Simulation summary

- In4AlP5 (R3m, No. 160): GGA-PBE length of lattice vector a 4.147 Å, lattice parameter c 50.85 Å